DFT results

* ReO3 (space group P42/mnm): DFT (PBE) total magnetic moment per atom 0.0 Bohr magnetons per atom
* BaMgSiS<sub>4</sub> (space group P-42m): r²SCAN+rVV10 total magnetic moment per atom 0.0 Bohr magnetons per atom
* EuTiF<sub>6</sub> (space group Fm-3m): r2SCAN meta-GGA total magnetic moment per atom 0.9 Bohr magnetons per atom
* Na<sub>2</sub>BaP<sub>4</sub>O<sub>12</sub> (space group P4/nbm): r2SCAN meta-GGA total magnetic moment per atom 0.0 Bohr magnetons per atom
* LaZnNS (space group R3m): HSE06 hybrid DFT total magnetic moment per atom 0.0 Bohr magnetons per atom
* Cs2NaCeF6 (space group Fm-3m): r²SCAN+U (remark: the magnetic order is undecided) total magnetic moment per atom 0.1 Bohr magnetons per atom
* orthorhombic RbCuSc2Se4 (space group Cmcm, #63): r²SCAN+rVV10 total magnetic moment per atom 0.0 Bohr magnetons per atom
* SrMg2FeH8 (space group P-3m1): DFT (PBE) total magnetic moment per atom 0.0 Bohr magnetons per atom
* CsYW<sub>2</sub>O<sub>8</sub> (space group P-3m1): HSE06 hybrid DFT total magnetic moment per atom 0.0 Bohr magnetons per atom
* Ni2Mn3F10 (space group C2/m): r²SCAN+U total magnetic moment per atom 0.1 Bohr magnetons per atom
* orthorhombic WTe<sub>2</sub>: r²SCAN+rVV10 total magnetic moment per atom 0.0 Bohr magnetons per atom
* Rb2MoO4 (space group Pnma): r²SCAN+rVV10 total magnetic moment per atom 0.0 Bohr magnetons per atom